Calculated properties

gas-phase reaction e + CHF2CF2CH2F → CH2F⁺ + CHF2CF2 + 2e, parent molecule: 1,1,2,2,3-pentafluoropropane by r2SCAN-D4//ωB97X-D3(BJ) => thermodynamic threshold energy at 0 K 12.92 eV
gas-phase dissociative ionization e⁻ + GeMe(NH2) → GeMe⁺ + NH2 + 2 e⁻ by r2SCAN-D4//ωB97X-D3(BJ) (remark: not checked against measurements) => thermodynamic threshold energy at 0 K 10.77 eV
gas-phase negative ion formation via e⁻ + CuCl(CO) → Cu(CO) + Cl⁻ by B2GP-PLYP-D3(BJ)//ωB97X-D3(BJ) (remark: not checked against measurements) => thermodynamic threshold energy at 0 K 1.60 eV
gas-phase dissociative ionization e⁻ + MoO2Cl2(NHMe2) → MoO2Cl2⁺ + HNMe2 + 2 e⁻ by B2GP-PLYP-D3(BJ)//ωB97X-D3(BJ) (remark: not checked against measurements) => thermodynamic threshold energy at 0 K 12.97 eV
gas-phase reaction e + Co(CO)2(NO)(OH2) → CO⁺ + Co(CO)(NO)(OH2) + 2e by PBE0-D3(BJ)//ωB97X-D3(BJ) (remark: not checked against measurements) => thermodynamic threshold energy at 0 K 15.21 eV
the gas-phase dissociative electron attachment e⁻ + SO2H2 → HSO2 + H⁻ by CCSD(T)//ωB97X-D3(BJ) (remark: not checked against measurements) => thermodynamic threshold energy at 0 K 2.28 eV
gas-phase DI channel e⁻ + TiCl3Br → 2e⁻ + TiCl2Br⁺ + Cl by ωB97M-V//ωB97X-D3(BJ) (remark: not checked against measurements) => thermodynamic threshold energy at 0 K 12.70 eV
gas-phase ion-pair formation e⁻ + AsH2Me → AsH2⁻ + CH3⁺ + e⁻ by CCSD(T)//ωB97X-D3(BJ) (remark: not checked against measurements) => thermodynamic threshold energy at 0 K 11.20 eV
gas-phase dissociative ionization e⁻ + 4-ClC6H4NH2 → C6H5ClN (SMILES [NH]c1ccc(Cl)cc1) + H⁺ + 2 e⁻, parent molecule: 4-chloroaniline by r2SCAN-D4//ωB97X-D3(BJ) => thermodynamic threshold energy at 0 K 17.28 eV
gas-phase ion-pair formation e⁻ + GaCl(OMe) → Ga(OMe)⁺ + Cl⁻ + e⁻ by B2GP-PLYP-D3(BJ)//ωB97X-D3(BJ) (remark: not checked against measurements) => thermodynamic threshold energy at 0 K 7.68 eV
gas-phase ion-pair formation e⁻ + RhMeCl2 → RhMeCl⁺ + Cl⁻ + e⁻ by B2GP-PLYP-D3(BJ)//ωB97X-D3(BJ) (remark: not checked against measurements; a ground state's spin is unsure) => thermodynamic threshold energy at 0 K 8.12 eV
gas-phase DI channel e⁻ + HfF3(NH2) → 2e⁻ + HfF2(NH2)⁺ + F by PBE0-D3(BJ)//ωB97X-D3(BJ) (remark: not checked against measurements) => thermodynamic threshold energy at 0 K 13.93 eV
the gas-phase dissociative ionization e⁻ + CoF2(OH) → CoF(OH)⁺ + F + 2 e⁻ by r2SCAN-D4//ωB97X-D3(BJ) (remark: not checked against measurements) => thermodynamic threshold energy at 0 K 13.33 eV
the gas-phase dissociative ionization e⁻ + IrMeF3 → IrF3 + CH3⁺ + 2 e⁻ by B2GP-PLYP-D3(BJ)//ωB97X-D3(BJ) (remark: not checked against measurements; a ground state's spin is unsure) => thermodynamic threshold energy at 0 K 11.90 eV
gas-phase dissociative electron attachment e⁻ + MoOCl(NMe2) → MoCl(NMe2)⁻ + O by ωB97M-V//ωB97X-D3(BJ) (remark: not checked against measurements; a ground state's spin is unsure) => thermodynamic threshold energy at 0 K 5.37 eV
the gas-phase ion-pair formation e⁻ + PtI4 → PtI3⁺ (rearranged) + I⁻ + e⁻ by r2SCAN-D4//ωB97X-D3(BJ) (remark: not checked against measurements; a ground state's spin is unsure) => thermodynamic threshold energy at 0 K 7.09 eV